{"compound": "Mg2Rh5AgB2", "space_group": "P4/mbm, #127", "method": "r2SCAN meta-GGA", "energy of formation [eV/atom]": -0.44}
{"compound": "Cu2AgZn", "space_group": "Cmcm, #63", "method": "r2SCAN meta-GGA", "energy of formation [eV/atom]": 0.01}
{"compound": "Rb5US5", "space_group": "C2/m, #12", "method": "r2SCAN+rVV10", "energy of formation [eV/atom]": -1.44}
{"compound": "Ni5CuAl2", "space_group": "I4/mmm, #139", "method": "r2SCAN meta-GGA", "energy of formation [eV/atom]": -0.40}
{"compound": "Fe3Ga2", "space_group": "R-3m, #166", "method": "r2SCAN meta-GGA", "energy of formation [eV/atom]": -0.06}
{"compound": "Yb2IrIn8", "space_group": "P4/mmm", "method": "r2SCAN meta-GGA", "energy of formation [eV/atom]": -0.47}
{"compound": "Fr3V3O8", "space_group": "P-3m1, #164", "method": "r2SCAN+U", "energy of formation [eV/atom]": -2.36}
{"compound": "BiCdO2Br", "space_group": "P21/m, #11", "method": "r2SCAN+rVV10", "energy of formation [eV/atom]": -1.31}
{"compound": "Eu3MnO6", "space_group": "R-3, #148", "method": "r2SCAN+U", "energy of formation [eV/atom]": -2.92}
{"compound": "Pt2Ag3Au", "space_group": "P-3m1, #164", "method": "r2SCAN meta-GGA", "energy of formation [eV/atom]": -0.07}
{"compound": "VPO4·2H2O", "space_group": "P21/c, #14", "method": "r2SCAN+U", "energy of formation [eV/atom]": -1.85}
{"compound": "MnCoRuGa", "space_group": "F-43m, #216", "method": "r2SCAN meta-GGA", "energy of formation [eV/atom]": -0.27}
{"compound": "Cd3In2F8", "space_group": "C2/m, #12", "method": "r2SCAN+rVV10", "energy of formation [eV/atom]": -2.21}
{"compound": "NaYPd6O8", "space_group": "Pm-3", "method": "r2SCAN meta-GGA", "energy of formation [eV/atom]": -1.27}
{"compound": "SrAgAu", "space_group": "C2/m, #12", "method": "r2SCAN meta-GGA", "energy of formation [eV/atom]": -0.57}
{"compound": "C5H9LiO2", "space_group": "P21/c, #14", "method": "r2SCAN+rVV10", "energy of formation [eV/atom]": -0.56}
{"compound": "Sc6Sb3TeSe2", "space_group": "C2/m, #12", "method": "r2SCAN meta-GGA", "energy of formation [eV/atom]": -1.37}
{"compound": "SrCo2In5", "space_group": "Immm, #71", "method": "r2SCAN meta-GGA", "energy of formation [eV/atom]": -0.12}
{"compound": "Pd2Pt5Zn", "space_group": "I4/mmm, #139", "method": "r2SCAN meta-GGA", "energy of formation [eV/atom]": -0.22}
{"compound": "BaCa2PbCl8", "space_group": "P2/m, #10", "method": "r2SCAN+rVV10", "energy of formation [eV/atom]": -2.45}
{"compound": "Mg2MnAu8", "space_group": "C2/m, #12", "method": "r2SCAN meta-GGA", "energy of formation [eV/atom]": -0.35}
{"compound": "tetragonal europium titanium oxide", "method": "r2SCAN meta-GGA", "energy of formation [eV/atom]": -3.47}
{"compound": "CeAm2N3", "space_group": "Immm, #71", "method": "r2SCAN meta-GGA", "energy of formation [eV/atom]": -1.43}
{"compound": "Rb3PmF6", "space_group": "P21/c", "method": "r2SCAN meta-GGA", "energy of formation [eV/atom]": -3.51}